Relaxed structures from a DFT study of one Si atom on free-standing monolayer h-BN with a single B vacancy whose 3 rim atoms are replaced by O

They can include metastable forms, forms that only their symmetry keeps from distorting, and reference structures, such as a clean host or a free molecule. Many lattices were held, and may come from another functional. Learned potentials proposed many of the starting structures, and made any amorphous part.

A sheet (35 B, 33 N, 3 O and 1 Si atoms, net moment 2 μB), relaxed in r2SCAN+rVV10:
72
Lattice="14.9898 0 0 -7.4949 12.9816 0 0 0 14" pbc="T T F"
B 4.997 0 5.81
B 7.493 0.002 5.808
B 9.99 0 5.807
N 2.459 1.421 5.806
N 4.984 1.441 5.801
N 7.494 1.444 5.796
N 10.003 1.441 5.797
N 12.528 1.421 5.801
O -0.001 1.537 5.833
B -1.225 2.174 5.822
B 1.222 2.175 5.825
B 3.723 2.151 5.803
B 6.239 2.163 5.795
B 8.748 2.163 5.794
B 11.264 2.15 5.8
N -1.251 3.613 5.82
N 1.248 3.613 5.82
N 3.739 3.597 5.801
N 6.243 3.605 5.79
N 8.744 3.605 5.789
N 11.248 3.597 5.8
B -2.501 4.329 5.813
B -0.002 4.335 5.827
B 2.498 4.329 5.813
B 4.992 4.323 5.795
B 7.494 4.327 5.788
B 9.995 4.323 5.795
N -2.501 5.771 5.817
N -0.002 5.774 5.833
N 2.498 5.771 5.817
N 4.996 5.769 5.795
N 7.493 5.772 5.786
N 9.991 5.769 5.797
B -1.252 6.492 5.83
B 1.249 6.492 5.83
B 3.747 6.491 5.808
B 6.246 6.496 5.791
B 8.741 6.496 5.792
B 11.24 6.49 5.81
N -3.749 7.932 5.814
N -1.251 7.934 5.834
N 1.247 7.934 5.832
N 3.746 7.932 5.811
N 6.249 7.944 5.792
N 8.738 7.944 5.794
B -4.997 8.653 5.807
B -2.499 8.653 5.827
B -0.002 8.655 5.835
B 2.496 8.653 5.823
B 4.994 8.653 5.804
B 7.493 8.681 5.794
N -4.992 10.093 5.813
N -2.496 10.095 5.827
N -0.002 10.097 5.83
N 2.493 10.095 5.823
N 4.989 10.093 5.807
N 7.493 10.14 5.795
B -6.225 10.834 5.818
B -3.742 10.814 5.822
B -1.249 10.819 5.826
B 1.246 10.819 5.824
B 3.739 10.814 5.816
B 6.222 10.835 5.811
O -6.165 12.214 5.833
O 6.162 12.213 5.816
N -3.743 12.257 5.814
N -1.25 12.261 5.814
N 1.247 12.261 5.813
N 3.74 12.257 5.809
B -5.001 12.955 5.822
B 4.999 12.954 5.813
Si -7.481 12.967 8.214

A sheet (35 B, 33 N, 3 O and 1 Si atoms), relaxed in r2SCAN+rVV10:
72
Lattice="14.9898 0 0 -7.4949 12.9816 0 0 0 14" pbc="T T F"
O -0.012 1.556 6.048
N 2.463 1.444 6.083
B 1.217 2.191 6.077
B 3.729 2.165 6.134
N 1.242 3.626 6.135
N 3.739 3.607 6.111
B 2.495 4.338 6.128
N 4.992 5.769 6.148
B 3.741 6.491 6.148
B 2.505 0.012 6.242
N 4.983 1.445 6.225
N 6.245 3.606 6.22
B -0.006 4.346 6.244
B 4.994 4.327 6.156
N 2.489 5.777 6.157
B 1.24 6.5 6.237
B 6.245 6.491 6.208
N 3.734 7.932 6.167
N 6.239 7.933 6.201
B 4.987 8.64 6.191
B 2.487 8.655 6.249
B 4.986 0.004 6.34
N 7.497 1.445 6.346
B -1.213 2.182 6.298
B 6.241 2.164 6.261
N -1.251 3.618 6.33
B 7.496 4.328 6.296
N -0.01 5.783 6.29
N 7.494 5.77 6.293
N 1.236 7.941 6.28
B 7.486 8.668 6.336
N 2.485 10.098 6.322
N 4.972 10.085 6.272
O -6.191 12.285 6.301
B 7.492 0.003 6.381
B 8.753 2.162 6.393
N 8.748 3.602 6.379
B -2.5 4.336 6.422
B 9.998 4.323 6.436
B -1.26 6.502 6.401
B 8.739 6.5 6.418
N -1.262 7.943 6.447
B -0.015 8.661 6.379
N -0.016 10.104 6.402
N 7.463 10.102 6.388
B -1.272 10.824 6.445
B 1.235 10.82 6.377
B 3.733 10.807 6.363
N -3.763 12.271 6.407
N -1.257 12.268 6.399
N 1.252 12.264 6.402
B 2.506 12.979 6.441
N 10.015 1.437 6.457
N 12.556 1.406 6.49
B 11.277 2.145 6.47
N 11.255 3.591 6.452
N -2.507 5.777 6.452
N 9.989 5.767 6.469
B 11.231 6.503 6.502
N 8.73 7.94 6.488
B -2.516 8.664 6.533
N -2.522 10.108 6.533
B 6.216 10.754 6.454
N 3.765 12.251 6.48
N -3.764 7.944 6.57
B 9.972 8.682 6.633
B -3.789 10.818 6.598
B 5.018 12.949 6.596
N -5.022 10.112 6.797
O 6.188 12.148 6.812
B 8.663 10.848 6.92
Si -7.062 12.48 7.952

A sheet (35 B, 33 N, 3 O and 1 Si atoms, net moment 2 μB), relaxed in r2SCAN+rVV10:
72
Lattice="14.9898 0 0 -7.4949 12.9816 0 0 0 14" pbc="T T F"
O -0.006 1.546 5.744
O 6.152 12.213 5.749
B 9.981 0.006 5.825
N 9.994 1.447 5.819
N 12.521 1.425 5.773
B -1.229 2.176 5.776
B 1.204 2.183 5.84
B 8.739 2.169 5.837
B 11.257 2.154 5.802
N -1.26 3.618 5.809
N 1.237 3.622 5.84
N 8.734 3.611 5.839
N 11.238 3.602 5.815
B -0.013 4.342 5.826
B 9.986 4.328 5.834
B 12.48 4.334 5.821
N -2.513 5.777 5.837
N -0.014 5.782 5.835
N 2.486 5.778 5.849
N 9.98 5.775 5.849
B -1.264 6.5 5.842
B 1.236 6.5 5.844
N 1.234 7.941 5.846
B 2.484 8.66 5.846
N 2.48 10.102 5.839
N 4.976 10.098 5.844
B 1.234 10.826 5.845
B 3.727 10.821 5.831
B 6.206 10.846 5.844
N 1.235 12.268 5.841
N 3.731 12.263 5.815
B 4.995 12.957 5.78
B 4.986 0.009 5.898
B 7.482 0.009 5.855
N 2.447 1.429 5.911
N 4.972 1.449 5.888
N 7.483 1.45 5.852
B 3.713 2.16 5.886
B 6.229 2.17 5.866
N 3.728 3.605 5.86
N 6.232 3.612 5.857
B 2.486 4.337 5.854
B 4.981 4.33 5.857
B 7.483 4.333 5.851
N 4.985 5.776 5.853
N 7.482 5.778 5.856
B 3.735 6.497 5.852
B 6.235 6.502 5.857
B 8.73 6.501 5.864
B 11.228 6.496 5.852
N -3.762 7.94 5.871
N -1.264 7.942 5.855
N 3.733 7.939 5.851
N 6.236 7.95 5.861
N 8.726 7.95 5.887
B -2.513 8.661 5.877
B -0.015 8.662 5.853
B 4.981 8.659 5.857
B 7.48 8.685 5.886
B 9.98 8.658 5.896
N -5.007 10.103 5.945
N -2.512 10.104 5.9
N -0.016 10.105 5.857
N 7.48 10.147 5.912
B -3.755 10.822 5.944
B -1.262 10.826 5.878
N -3.758 12.266 5.944
N -1.263 12.269 5.873
B -6.243 10.815 6.044
B -4.994 12.98 6.044
O -6.176 12.22 6.243
Si -6.682 12.513 8.256

A sheet (35 B, 33 N, 3 O and 1 Si atoms), relaxed in r2SCAN+rVV10:
72
Lattice="14.9898 0 0 -7.4949 12.9816 0 0 0 14" pbc="T T F"
O 0.998 1.677 5.799
Si -0.492 0.957 5.957
B 1.502 2.218 6.962
N 1.268 3.602 7.367
B 13.632 2.102 7.452
B -0.01 4.281 7.489
N 2.522 1.428 7.634
N -1.281 3.556 7.557
O -6.161 12.247 7.557
B 2.488 4.322 7.675
N -0.017 5.73 7.672
B -6.238 10.866 7.702
B -4.979 12.969 7.681
N 3.738 3.604 7.831
B 12.477 4.3 7.796
N -2.516 5.748 7.812
N 2.483 5.762 7.793
B -1.262 6.462 7.776
B 1.227 6.468 7.772
B 7.476 8.704 7.84
B 9.977 8.662 7.84
N -5.01 10.108 7.795
N 7.474 10.173 7.77
B 6.198 10.86 7.846
B 3.745 2.156 7.876
B 4.98 4.332 7.949
N 4.983 5.779 7.925
N 9.971 5.774 7.939
B 3.728 6.488 7.884
B 6.231 6.509 7.936
B 8.723 6.508 7.929
B 11.227 6.482 7.875
N -3.766 7.928 7.864
N -1.265 7.909 7.865
N 1.226 7.912 7.887
N 3.728 7.933 7.923
N 6.234 7.961 7.891
N 8.719 7.959 7.855
B -2.512 8.639 7.891
B -0.021 8.636 7.925
B 4.975 8.662 7.916
N -2.512 10.084 7.946
N 4.97 10.108 7.937
B -3.753 10.814 7.88
O 6.123 12.249 7.859
N -3.748 12.256 7.897
N 12.452 1.422 7.952
N 11.224 3.598 7.975
B 9.975 4.33 8.018
N 7.477 5.784 7.98
B 2.471 8.64 7.953
N -0.022 10.08 8.034
N 2.468 10.082 8.049
B -1.267 10.807 8.034
B 3.711 10.808 8.042
B -2.509 12.98 8.034
B 4.937 12.96 7.988
N 4.983 1.441 8.069
B 6.227 2.169 8.124
B 11.212 2.157 8.073
N 6.228 3.613 8.071
N 8.725 3.613 8.115
B 7.476 4.338 8.063
B 1.221 10.806 8.096
N 3.702 12.249 8.118
N -1.268 12.251 8.109
N 7.472 1.443 8.195
N 9.965 1.441 8.201
B 8.719 2.169 8.182
N 1.219 12.25 8.184
B -0.026 12.978 8.176
B 2.46 12.979 8.182
